formula & case & method & remark & electronic contribution to the reaction energy [eV] & free energy change of the reaction at 200 °C, 1 bar of each gas [eV] & free energy change of the reaction at 300 °C, 1 bar of each gas [eV] & free energy change of the reaction at 400 °C, 1 bar of each gas [eV] \\
\hline
reaction Ti(CH3)2Cp2(g) + 4 SiH3Cl(g) → TiSi2(s) + 2 SiCl2(g) + 5 C2H4(g) + 2 CH4(g) & - & rev-vdW-DF2 & this method missed its lab check, putting depositions too far uphill & 0.87 & -1.65 & -2.28 & -2.88 \\
Rh(CH2CHCH2)(CO)2(g) + 3 NH3(g) = Rh(s) + 3 HCN(g) + 2 CO(g) + (11/2) H2(g) & - & r2SCAN+rVV10//rev-vdW-DF2 & this method missed its lab check, putting depositions too far uphill & 8.28 & 2.95 & 2.11 & 1.26 \\
reaction HfBr4(g) + 3/2 (CH3)3CNH2(g) → HfN(s) + CH3C(CH2)CH3(g) + 1/2 CH3C(CH3)NH(g) + 1/4 C2H4(g) + 4 HBr(g) & - & optB88-vdW//rev-vdW-DF2 & this method missed its lab check, putting depositions too far uphill & 4.33 & 1.61 & 1.17 & 0.72 \\
reaction Zr(CH3O)(MeCp)2(CH3)(g) + 2 SiH4(g) → ZrSi2(s) + MeCpH(g) + cyclo[C(CH2)CHCHCHCH](g) + 1/2 C2H4(g) + HCHO(g) + 5 H2(g) & MeCpH: 1-methylcyclopentadiene & RPBE//rev-vdW-DF2 & this method missed its lab check, putting depositions too far uphill & 3.70 & -0.18 & -0.88 & -1.58 \\
the reaction MoBr4(g) + 12 SiHCl3(g) → MoSi2(s) + 4 SiBrCl3(g) + 6 SiCl4(g) + 6 H2(g) & - & r2SCAN+rVV10//rev-vdW-DF2 & this method missed its lab check, putting depositions too far uphill & -3.18 & -4.02 & -4.15 & -4.29 \\
reaction WCl6(g) + 3 chd(g) → W(s) + 3 C6H6(g) + 6 HCl(g) & chd: 1,3-cyclohexadiene & r2SCAN+rVV10//rev-vdW-DF2 & this method missed its lab check, putting depositions too far uphill & 0.76 & -3.02 & -3.68 & -4.35 \\
the reaction Ir(C2H4)2(acac)(g) + 14 HCOOH(g) → Ir(s) + 23 CO(g) + 29/2 H2(g) + 7 H2O(g) & acac: acetylacetonate & RPBE//rev-vdW-DF2 & this method missed its lab check, putting depositions too far uphill & 20.95 & -3.09 & -7.21 & -11.35 \\
reaction 1/2 [ScCl3]2(g) + 12 Al(CH3)2Cl(g) → Al3Sc(s) + 6 Al(CH3)Cl2(g) + 3 AlCl(g) + 18 CH3(g) & - & rev-vdW-DF2 & this method missed its lab check, putting depositions too far uphill & 37.91 & 27.32 & 25.47 & 23.63 \\
reaction Ru(acac)2(CO)2(g) + 2 BH3(g) → Ru(s) + 2 BH2OC(CH3)(CHC(CH3)(O))(g) + 1/3 CHCCHCO(g) + 2/3 HCHO(g) + 1/2 O2(g) & acac: acetylacetonate & r2SCAN+rVV10//rev-vdW-DF2 & this method missed its lab check, putting depositions too far uphill & -0.30 & -0.56 & -0.64 & -0.71 \\
the reaction 1/2 [Cu(iPr-amd)]2(g) + 1/2 [Al(N(CH3)2)3]2(g) → Cu(s) + Al(N(CH3)2)2(iPr-amd)(g) + CH3NCH2(g) + 1/2 H2(g) & iPr-amd: N,N'-diisopropylacetamidinate & optB88-vdW//rev-vdW-DF2 & this method missed its lab check, putting depositions too far uphill & 0.54 & -0.99 & -1.26 & -1.54 \\
overall deposition reaction PtF6(g) + 3/2 Si2H6(g) → Pt(s) + 3 SiF2(g) + 9/2 H2(g) & - & rev-vdW-DF2 & this method missed its lab check, putting depositions too far uphill & -12.03 & -15.43 & -16.08 & -16.72 \\
the reaction 2 NiCp(NO)(g) + 3 Al(CH3)3(g) + 21/2 H2(g) → Ni2Al3(s) + 2 CpH(g) + 9 CH4(g) + 2 NH3(g) + 2 H2O(g) & - & RPBE//rev-vdW-DF2 & this method missed its lab check, putting depositions too far uphill & -15.49 & -12.89 & -12.72 & -12.51 \\
reaction HfCpCl3(g) + Si2H6(g) → HfSi(s) + cyclo[CH(SiH3)CHCHCHCH](g) + 3 HCl(g) & - & r2SCAN+rVV10//rev-vdW-DF2 & this method missed its lab check, putting depositions too far uphill & 3.89 & 2.72 & 2.49 & 2.26 \\
reaction 1/2 [ScI3]2(g) + 4 SiCl4(g) + 7/2 H2(g) → ScSi(s) + 3 SiCl3I(g) + 7 HCl(g) & - & rev-vdW-DF2 & this method missed its lab check, putting depositions too far uphill & 6.64 & 4.97 & 4.62 & 4.28 \\
reaction Ni(acac)2(g) + 16 H2O(g) → Ni(s) + 10 CO2(g) + 23 H2(g) & acac: acetylacetonate & optB88-vdW//rev-vdW-DF2 & this method missed its lab check, putting depositions too far uphill & 7.93 & -4.74 & -6.50 & -8.33 \\
the reaction 2 RuH2(PF3)4(g) + 3 SiCl4(g) + 4 H2(g) → Ru2Si3(s) + 8 PF3(g) + 12 HCl(g) & - & optB88-vdW//rev-vdW-DF2 & this method missed its lab check, putting depositions too far uphill & 10.87 & 2.12 & 0.42 & -1.26 \\
reaction Co(Me-amd)2(g) + 4 HCOOH(g) → Co(s) + 4 HCN(g) + 8 CO(g) + 11 H2(g) & Me-amd: N,N'-dimethylacetamidinate & rev-vdW-DF2 & this method missed its lab check, putting depositions too far uphill & 16.34 & 1.71 & -0.73 & -3.18 \\
the reaction 1/2 [RuCl2(CO)3]2(g) + 7 AlH3(N(CH3)3)(g) → RuAl6(s) + AlHCl2(g) + 7 N(CH3)3(g) + 3 CO(g) + 10 H2(g) & - & rev-vdW-DF2 & this method missed its lab check, putting depositions too far uphill & -0.59 & -9.38 & -11.07 & -12.77 \\
the reaction Ni(CH2CHCH2)2(g) + 3 [Al(CH3)2Cl]2(g) + 5/2 H2(g) → NiAl(s) + 2 Al(CH2CHCH2)(CH3)2(g) + 3 Al(CH3)Cl2(g) + 5 CH4(g) & - & optB88-vdW//rev-vdW-DF2 & this method missed its lab check, putting depositions too far uphill & -0.71 & -2.97 & -3.48 & -3.97 \\
reaction Ti(CH3CH(CH3)O)4(g) + NH3(g) → TiN(s) + 3 CH3C(CH3)O(g) + CH3CH2CH3(g) + 3/2 H2(g) + H2O(g) & - & optB88-vdW//rev-vdW-DF2 & this method missed its lab check, putting depositions too far uphill & 2.88 & -1.01 & -1.70 & -2.37 \\
the reaction 2 Co(iPr-amd)2(g) + SiCl4(g) → Co2Si(s) + 4 CH3CH(CH3)NC(CH3)NC(CH3)CH3(g) + 4 HCl(g) & iPr-amd: N,N'-diisopropylacetamidinate & rev-vdW-DF2 & this method missed its lab check, putting depositions too far uphill & 2.66 & -2.10 & -2.96 & -3.82 \\
reaction NiCp(NO)(g) + 1/3 Si3H8(g) → NiSi(s) + 2/3 CpH(g) + 1/6 CH2CHCCH(g) + CO(g) + NH3(g) & - & optB88-vdW//rev-vdW-DF2 & this method missed its lab check, putting depositions too far uphill & -2.48 & -3.39 & -3.61 & -3.82 \\
reaction 5 Ti(N(CH3)2)4(g) + 3 SiH4(g) → Ti5Si3(s) + 20 CH3NCH2(g) + 16 H2(g) & - & optB88-vdW//rev-vdW-DF2 & this method missed its lab check, putting depositions too far uphill & 27.39 & 5.56 & 1.75 & -2.10 \\
reaction 13 ZrSi2(s) + Zr(CH3)2Cp2(g) → 14 ZrSi(s) + 12 SiC(s) + 8 H2(g) & - & r2SCAN+rVV10//rev-vdW-DF2 & this method missed its lab check, putting depositions too far uphill & -7.31 & -11.67 & -12.25 & -12.83 \\
reaction 2 Cu(s) + N2O(g) → Cu2O(s) + N2(g) & - & RPBE//rev-vdW-DF2 & not checked against measurements & -1.39 & -1.45 & -1.45 & -1.46 \\
reaction of 5 Mo(CO)6(g) with 6 SiH3Cl(g) to give Mo5Si3(s), 3 SiCl2(g), 30 CO(g) and 9 H2(g) & - & rev-vdW-DF2 & this method missed its lab check, putting depositions too far uphill & 25.67 & 3.25 & -0.99 & -5.19 \\
the reaction MoH2Cp2(g) + 14 H2(g) → Mo(s) + 10 CH4(g) & - & r2SCAN+rVV10//rev-vdW-DF2 & this method missed its lab check, putting depositions too far uphill & -13.17 & -8.67 & -8.20 & -7.68 \\
the reaction 9 Cu(dmap)2(g) + 15 [AlH(CH3)2]2(g) → Cu9Al4(s) + 18 Al(dmap)(CH3)2(g) + 8 Al(CH3)3(g) + 15 H2(g) & dmap: 1-dimethylamino-2-propoxide & r2SCAN+rVV10//rev-vdW-DF2 & this method missed its lab check, putting depositions too far uphill & -35.75 & -46.19 & -48.22 & -50.28 \\
reaction 11 W(s) + W(C6H6)2(g) → 12 WC(s) + 6 H2(g) & - & RPBE//rev-vdW-DF2 & this method missed its lab check, putting depositions too far uphill & -4.40 & -8.21 & -8.69 & -9.18 \\
reaction Ti(CH3)2Cp2(g) + 1/2 Si2Cl6(g) + 11/2 H2(g) → TiSi(s) + 6 C2H4(g) + 3 HCl(g) & - & rev-vdW-DF2 & this method missed its lab check, putting depositions too far uphill & 3.29 & 1.56 & 1.11 & 0.68 \\
the reaction 3 MoO2Cl2(g) + (CH3)3CNH2(g) → MoN(s) + 2 MoOCl3(g) + 4 CO(g) + 11/2 H2(g) & - & RPBE//rev-vdW-DF2 & this method missed its lab check, putting depositions too far uphill & 8.85 & 2.50 & 1.46 & 0.40 \\